Within r²SCAN+SOC, a Zr atom occupying a La lattice site (Zr_La) in tetragonal LaIrAl6 [No. 123] (sublattice concentration 1/4) is found to have an electronic DOS in a window of about ±0.4 eV centered on the Fermi energy of 0.314 states/eV per atom.